First-principles data

According to r2SCAN+SOC, CuAg3 (space group Pm-3m) (same cell size and shape as PdAg3) has a calculated E_g of 0.00 eV.

At the HSE12 level, ScZn2SbO6 (space group R3) shows a calculated E_g of 5.01 eV.

According to r2SCAN50, Zn4SSeTe2 (space group Amm2) has a calculated E_g of 4.33 eV.

When unstrained Sr3Al2O6 (Pa-3) is measured, the band gap is 6.3 eV. At the PBEsol level, tristrontium aluminate (Sr3Al2O6) (space group I4/mmm) (-0.8% biaxial strain parallel to (001)) shows a calculated E_g of 2.01 eV.